DFT results

| formula | symmetry | system | functional | remark | result |
|---|---|---|---|---|---|
| α-aluminium fluoride | R-3c, #167 | interstitial Mg | r²SCAN with HSE06 band edges | a lower state may be missing; the guest may have taken a host atom's site; an unsure finite-size correction; the host's gap may be too narrow; the carriers probably lie mostly on the host's atoms | (2+/0) charge transition level above the VBM 8.29 eV; (2+/0) charge transition level below the CBM 2.23 eV |
| monoclinic arsenic selenide | P21/c, #14 | Sb replacing Se, site 4e (2 × As, mean bond length 2.45 Å) | DD-RSH-CAM | this method missed its lab check | (+/0) charge transition level above the VBM 0.63 eV; (+/0) charge transition level below the CBM 1.56 eV; (0/-) charge transition level above the VBM 1.13 eV; (0/-) charge transition level below the CBM 1.06 eV |
| monoclinic hafnia | P21/c, #14 | interstitial Ag, spin state with total moment 0 μB for defect charge +3 and 1 μB for defect charge +2 | DD-r²SCAN | - | (3+/2+) charge transition level above the VBM 1.42 eV; (3+/2+) charge transition level below the CBM 5.16 eV |
| β-silicon nitride | P63/m, #176 | Sb replacing N, 3-coordinate N site, mean N–Si bond length 1.74 Å, spin-only moments 1 μB (charge +1) and 0 μB (charge 0) | HISS | it has rearranged away from the named sites; one charge is never the lowest (negative U); this method missed its lab check | (+/0) charge transition level above the VBM 2.20 eV; (+/0) charge transition level below the CBM 4.42 eV |
| α-Al2O3 | R-3c | Ru on Al's site, net spin 3 μB at charge +2 and 2 μB at charge +1 | DFT-HSE06 | - | (2+/+) charge transition level above the VBM 1.41 eV; (2+/+) charge transition level below the CBM 6.70 eV |
| ordered Hf0.5Zr0.5O2 | Cmmm, #65 | Au replacing Hf | r²SCAN with HSE06 band edges | spin-orbit coupling matters here, and is left out; less sure for a partly filled d or f shell; the host's gap may be too narrow | (-/2-) charge transition level above the VBM 2.76 eV; (-/2-) charge transition level below the CBM 2.54 eV; (2-/3-) charge transition level above the VBM 3.31 eV; (2-/3-) charge transition level below the CBM 1.99 eV |
| O at an interstitial site in a-Ga2O3 | - | site where the 0 charge state forms a peroxide anion, each O coordinated to two Ga, at 2.07 and 2.08 Å for one O and 1.92 and 1.96 Å for the other | DFT-HSE06 | a learned potential made the glass; not checked against measurements, and a related check on crystals missed; one site in one model | (0/2-) charge transition level above the VBM 1.96 eV |
| V_Se in free-standing monolayer SnSe (puckered) | - | - | rev-vdW-DF2 | an unsure charge correction; such values missed their lab check | (0/2-) charge transition level above the VBM 1.02 eV; (0/2-) charge transition level below the CBM -0.01 eV; vacuum-referenced (0/-2) charge transition level -3.51 eV |
| isolated tin adatom on an unsupported 2H-WS2 monolayer | - | - | rev-vdW-DF2 | such values missed their lab check | (2+/+) charge transition level above the VBM -0.39 eV; (2+/+) charge transition level below the CBM 2.25 eV; vacuum-referenced (+2/+1) charge transition level -6.32 eV; (+/0) charge transition level above the VBM 0.76 eV; (+/0) charge transition level below the CBM 1.10 eV; vacuum-referenced (+1/0) charge transition level -5.17 eV |
| cubic Y2O3 | Ia-3 | F on O's site | DFT-HSE06 | a lower state may be missing; the host's gap may be too narrow; this method missed its lab check | (+/0) charge transition level above the VBM 5.06 eV; (+/0) charge transition level below the CBM 0.60 eV |
| an adatom of Al on free-standing monolayer InSe | - | - | DFT-HSE06 | the defect holds the carrier little better than the perfect sheet does; such values missed their lab check | (2+/+) charge transition level above the VBM -0.26 eV; (2+/+) charge transition level below the CBM 2.53 eV; vacuum-referenced (+2/+1) charge transition level -6.70 eV |
| rutile germania | - | complex formed by a Ge vacancy defect and an O vacancy defect, energetically preferred configuration in each charge state | DFT-r2SCAN | not checked against measurements | (-/2-) charge transition level above the VBM 0.76 eV; pressure coefficient of the (-1/-2) transition level relative to the valence band maximum 15 meV/GPa; pressure dependence of the (-1/-2) level depth below E_C, d(E_C − E_T)/dP 37 meV/GPa |
| single Co interstitial in borosilicate glass containing four B per 15 Si atoms | - | averaged over the lowest-energy site in each cell | DD-PBE0 on r²SCAN geometries | not checked against measurements; the glass is a bond-switching model; this method may prefer other sites | (+/0) charge transition level above the VBM 7.20 eV; (0/-) charge transition level above the VBM 7.79 eV |
| zinc blende boron phosphide | - | interstitial Ti | DD-RSH-CAM | a lower state may be missing; less sure for a partly filled d or f shell; this method missed its lab check | (2+/+) charge transition level above the VBM 0.38 eV; (2+/+) charge transition level below the CBM 1.57 eV; (+/0) charge transition level above the VBM 1.35 eV; (+/0) charge transition level below the CBM 0.60 eV; (0/-) charge transition level above the VBM 1.71 eV; (0/-) charge transition level below the CBM 0.24 eV |
| tantalum(V) nitride (Ta3N5) | Cmcm, #63 | Br replacing N, 8f site, 3-fold Ta coordination, ⟨d⟩ = 2.01 Å | DD-RSH-CAM + a hydrogenic model with r²SCAN's band mass | - | (2+/+) charge transition level above the VBM 2.29 eV; (2+/+) charge transition level below the CBM 0.01 eV; (+/0) charge transition level above the VBM 2.30 eV; (+/0) charge transition level below the CBM 0.00 eV |
| Nb on Mo's site beside an adatom of H in free-standing monolayer 2H-MoSe2 | - | - | DFT-HSE06 | the same atoms are lower as another defect; a charge is only barely stable; such values missed their lab check | (0/-) charge transition level above the VBM 1.89 eV; (0/-) charge transition level below the CBM 0.09 eV; vacuum-referenced (0/-1) charge transition level -3.83 eV |